{"formula": "monoclinic hafnia", "case": "Si_Hf defect, charge +1, C1 symmetry, atom: the defect's Si, with 5 O as neighbours", "xc": "HSE06 at r2SCAN's lattice", "highest local vibrational mode (LVM) frequency with only this atom allowed to move [cm^-1]": 537}
{"formula": "InGaZnO4", "sg": "P2/m", "case": "Al on Zn's site next to interstitial O, Ga and Zn ordered in rows, charge +1, C1 symmetry, atom: the defect's Al, with 5 O as neighbours", "xc": "DFT-r2SCAN", "highest local vibrational mode (LVM) frequency with only this atom allowed to move [cm^-1]": 488, "middle principal Einstein frequency of the atom with the rest of the lattice held fixed [cm^-1]": 476, "lowest principal Einstein frequency of the atom with the rest of the lattice held fixed [cm^-1]": 459}
{"formula": "sinoite (disilicon dinitride oxide)", "case": "H_i-C_N pair, charge 0, C1 symmetry, atom: the defect's C, with 1 H and 3 Si as neighbours", "xc": "DFT-r2SCAN", "highest local vibrational mode (LVM) frequency with only this atom allowed to move [cm^-1]": 941, "middle principal Einstein frequency of the atom with the rest of the lattice held fixed [cm^-1]": 901, "lowest principal Einstein frequency of the atom with the rest of the lattice held fixed [cm^-1]": 897}
{"formula": "h-boron nitride", "case": "H_i-H_i pair, at the measured lattice, charge 0, nearly C2h symmetry, atom: one of the defect's two H, with 1 H as neighbours", "xc": "DFT-r2SCAN", "highest local vibrational mode (LVM) frequency with only this atom allowed to move [cm^-1]": 3169, "middle principal Einstein frequency of the atom with the rest of the lattice held fixed [cm^-1]": 853, "lowest principal Einstein frequency of the atom with the rest of the lattice held fixed [cm^-1]": 361}
{"formula": "monoclinic gallium(III) oxide", "case": "O_i-O_i pair, charge +2, at a 3-fold site of O, C1 symmetry, atom: one of the defect's two O, with 2 O and 1 Ga as neighbours", "xc": "DFT-r2SCAN", "highest local vibrational mode (LVM) frequency with only this atom allowed to move [cm^-1]": 752, "middle principal Einstein frequency of the atom with the rest of the lattice held fixed [cm^-1]": 572, "lowest principal Einstein frequency of the atom with the rest of the lattice held fixed [cm^-1]": 345}
{"formula": "diamond cubic Si", "sg": "Fd-3m", "case": "interstitial C, charge -1, Cs symmetry, atom: the defect's C, with 3 Si as neighbours", "xc": "DFT-r2SCAN", "highest local vibrational mode (LVM) frequency with only this atom allowed to move [cm^-1]": 905, "middle principal Einstein frequency of the atom with the rest of the lattice held fixed [cm^-1]": 753, "lowest principal Einstein frequency of the atom with the rest of the lattice held fixed [cm^-1]": 212}
{"formula": "4H-SiC", "sg": "P63mc", "case": "Cl on C's site next to interstitial H, 4H polytype, charge +2, Cs symmetry, atom: the defect's H, with 1 Si as neighbours", "xc": "DFT-r2SCAN", "remark": "the structure may be metastable in r2SCAN", "highest local vibrational mode (LVM) frequency with only this atom allowed to move [cm^-1]": 2288, "middle principal Einstein frequency of the atom with the rest of the lattice held fixed [cm^-1]": 1372, "lowest principal Einstein frequency of the atom with the rest of the lattice held fixed [cm^-1]": 1259}
{"formula": "wurtzite zinc oxide", "case": "N_O-N_O pair, charge +2, C1 symmetry, atom: one of the defect's two N, with 1 N and 2 Zn as neighbours", "xc": "DFT-r2SCAN", "remark": "the structure may be metastable in r2SCAN; the structure changed as it relaxed", "highest local vibrational mode (LVM) frequency with only this atom allowed to move [cm^-1]": 1587, "middle principal Einstein frequency of the atom with the rest of the lattice held fixed [cm^-1]": 242, "lowest principal Einstein frequency of the atom with the rest of the lattice held fixed [cm^-1]": 217}
{"formula": "zinc blende gallium arsenide", "sg": "F-43m", "case": "O_As-As_Ga pair, charge -1, Cs symmetry, atom: the defect's O, with 2 Ga as neighbours", "xc": "DFT-r2SCAN", "remark": "may depend on the cell's size and k-points", "highest local vibrational mode (LVM) frequency with only this atom allowed to move [cm^-1]": 593, "middle principal Einstein frequency of the atom with the rest of the lattice held fixed [cm^-1]": 303, "lowest principal Einstein frequency of the atom with the rest of the lattice held fixed [cm^-1]": 202}
{"formula": "2H-aluminum nitride", "case": "Si_Al defect, charge +1, C3v symmetry, atom: the defect's Si, with 4 N as neighbours", "xc": "HSE06 at r2SCAN's lattice", "highest local vibrational mode (LVM) frequency with only this atom allowed to move [cm^-1]": 560}
{"formula": "beta-silicon nitride", "sg": "P63/m", "case": "V_N-Si_N pair, charge +2, C1 symmetry, atom: the defect's Si, with 1 N and 3 Si as neighbours", "xc": "RPBE at r2SCAN's lattice", "highest local vibrational mode (LVM) frequency with only this atom allowed to move [cm^-1]": 538}
{"formula": "α-aluminum oxide", "case": "N_O defect, charge -1, C2 symmetry, atom: the defect's N, with 4 Al as neighbours", "xc": "DFT-r2SCAN", "highest local vibrational mode (LVM) frequency with only this atom allowed to move [cm^-1]": 865, "middle principal Einstein frequency of the atom with the rest of the lattice held fixed [cm^-1]": 776, "lowest principal Einstein frequency of the atom with the rest of the lattice held fixed [cm^-1]": 568}